Simulation summary

We ran rev-vdW-DF2+U on neutral V_{Mg} in CuMgO3 [No. 148] (40-atom cell) and found that its net spin magnetisation per cell is 6 μ_B and its largest local magnetic moment (spin contribution) is 0.743 μ_B.
We ran DFT-HSE06 on neutral V_{P} (site 1 of 5) in B4GaP5 [No. 8] (30-atom cell) (remark: doubtful) and found that its net spin magnetisation per cell is 0.250 μ_B and its largest local magnetic moment (spin contribution) is 0.180 μ_B.
We ran DFT (LDA) on neutral V_{Ga} (site 1 of 2) in CaGa4O7 [No. 15] (24-atom cell) and found that its net spin magnetisation per cell is 3 μ_B and its largest local magnetic moment (spin contribution) is 0.439 μ_B.
When neutral V_{In} in AlInO3 [No. 160] (35-atom cell) is calculated with PBE+D3(BJ), the net spin magnetisation per cell is 3 μ_B and the largest local magnetic moment (spin contribution) is 0.343 μ_B.
When neutral V_{B} (next to 5 B and 1 P) in B6P [No. 166] (28-atom cell) is calculated with PW91 (remark: doubtful), the net spin magnetisation per cell is 0.391 μ_B and the largest local magnetic moment (spin contribution) is 0.076 μ_B.
We ran SCAN on C substituting for N in wurtzite AlN [P63mc] (5.56% C) and found that its net spin magnetisation per cell is 1 μ_B and its largest local magnetic moment (spin contribution) is 0.315 μ_B.
When Ag_{Si} (site 2 of 2) in O8Si3Sn [No. 65] (1 in 6) is calculated with DFT (LDA) (remark: doubtful), the net spin magnetisation per cell is 0.500 μ_B and the largest local magnetic moment (spin contribution) is 0.167 μ_B.
We ran RPBE on neutral V_{Ga} in AlCu2GaO4 [No. 164] (32-atom cell) and found that its net spin magnetisation per cell is 3 μ_B and its largest local magnetic moment (spin contribution) is 0.296 μ_B.
When Bi_{S} (site 6 of 6) in MoS3TeW [No. 156] (5.56% Bi) is calculated with PBE+D3(BJ) (remark: doubtful), the net spin magnetisation per cell is 0.162 μ_B and the largest local magnetic moment (spin contribution) is 0.025 μ_B.
We ran LDA+U on Ag_{Zn} (site 2 of 5) in CdO6Zn5 [No. 156] (1 in 20) (remark: doubtful) and found that its net spin magnetisation per cell is 0.000 μ_B and its largest local magnetic moment (spin contribution) is 0.000 μ_B.
When neutral V_{Si} in sinoite (N2OSi2) (30-atom cell) is calculated with mBJ, the net spin magnetisation per cell is 4 μ_B and the largest local magnetic moment (spin contribution) is 0.750 μ_B.
We ran DFT-PBEsol on Na_{Ca} in C2CaMgN4 [No. 12] (1 in 4) (remark: doubtful) and found that its net spin magnetisation per cell is 0.495 μ_B and its largest local magnetic moment (spin contribution) is 0.033 μ_B.